Calculated properties

Formula  Symmetry  Case  Functional  Remark  Result  expt.
Ti2Os3Si  Cmcm  -  r2SCAN  -  mass per unit volume 13.83 g/cm^3; E<sub>coh</sub> 7.14 eV/atom  -
Sr8AgIn14SbSe16S16  Pm  -  HSEsol  -  computed E<sub>g</sub> (with SOC) 1.36 eV; mass per unit volume 4.78 g/cm^3; E<sub>compound</sub> − E<sub>competing</sub> phases 32 meV per atom  -
tetragonal Al2 As4 Cd1 Sn1(1 0 3) slab  I-4  -  r2SCAN  -  specific surface energy 0.83 J/m2  -
orthorhombic O8 Sn3 Zr1  P2<sub>1</sub>2<sub>1</sub>2  -  PBEsol  -  weighted surface energy of the Wulff shape 1.34 J/m2; relative area of the most exposed facet family in the Wulff construction 51 %; flatness of the equilibrium crystal shape 1.11; elongation of the equilibrium crystal shape 1.02; equilibrium morphology sphericity 0.94; formation energy at a particle size of 5 nm -2.010 eV/atom  -
orthorhombic F1 Li1 O3 U1  Pnma  -  HSE06  -  computed minimum direct energy gap 3.63 eV  -
orthorhombic Na2 O5 Si2  Pbcm  -  r2SCAN  -  formation enthalpy -2.71 eV/atom  Na2 O5 Si2 (phase not stated): formation enthalpy = -595.4 kcal/mol (298 K)
orthorhombic N3 Nb2  Pnma  -  r2SCAN  -  volume 10.0 Å^3/atom  -
orthorhombic Al1 Ga2 O6 Sc1  Pna2<sub>1</sub>  -  PBE0  -  high-frequency dielectric constant 3.52; lowest optical phonon frequency at Γ 41 cm^-1; highest Γ-point phonon frequency including LO–TO splitting 811 cm^-1  -
orthorhombic B1 Fe1(0 1 0) slab  Cmcm  slab: large  r2SCAN  -  DFT-r2SCAN adsorption energy of atomic hydrogen -0.03 eV  -
orthorhombic ordered W<sub>0.75</sub>Mo<sub>0.25</sub>C  Fmm2  dilute-limit Cu incorporation  r2SCAN  -  solution enthalpy ΔH<sub>sol</sub> of copper 4.10 eV; ΔH<sub>sol</sub>(Cu) at saturation 4.10 eV; relaxation volume of the Cu solute -0.8 Å³; ΔH<sub>sol</sub>(saturation) − ΔH<sub>sol</sub>(elemental reference) 0.00 eV  -
rhombohedral Al6 Be2 O18 Rb1 Sc1 V2  R-3m  -  r2SCAN  -  bulk modulus B<sub>0</sub> 66 GPa  -
AgCdBeAlS4  Pc  -  r²SCAN+rVV10  -  shear modulus 27 GPa; Young modulus 73 GPa  -
GaAl3As4  P63mc  Ge on As's site  the study of a defect (r²SCAN, along one configuration coordinate)  -  acceptor emission bandwidth at RT 0.19 eV; defect electron-phonon coupling strength (Huang-Rhys S) 3.0  -
Sc2Si2O7  P41212  -  HSE06  -  computed minimum direct energy gap 6.59 eV  -
orthorhombic Bi2 Nd5 Ni1(2 1 0) slab  Pbam  -  r2SCAN  -  specific surface energy 0.85 J/m2  -
trigonal Be3 Cu2 Pd1  P-3m1  -  r2SCAN  -  net magnetization 0.00 μ_B/atom  -
trigonal S38 Ta7 V12 W1  P3  -  r2SCAN  the magnetic order is undecided  maximum local moment m<sub>max</sub> 1.60 μ_B; saturation magnetisation μ_0M_s 0.00 T; Fermi-level spin polarization magnitude 0.00 %  -
Rb3Rh2I9  R-3c  -  HSE06  -  computed band gap 1.92 eV  -
rocksaline MgWN<sub>2</sub>  -  -  DD-r²SCANH with spin-orbit coupling  -  computed band gap 1.61 eV  -
Li17GdTa18CO35  Cm  -  r2SCAN  the magnetic order is undecided  net magnetization 0.10 μ_B/atom  -
tetragonal In1 Mg2 N4 Nb1(1 1 2) slab  I-42m  -  r²SCAN+rVV10  may be polar  specific surface energy 2.16 J/m2  -
K2MgTiO4  Pca21  -  DD-r²SCANH  -  computed band gap 7.77 eV  -
antifluorite Be<sub>2</sub>C  -  start: r²SCAN  GW (G0W0 from r²SCAN)  -  computed band gap 2.22 eV  -
SnO(SO4)  P4122  -  HSE06  -  net magnetization 0.00 μ_B/atom  -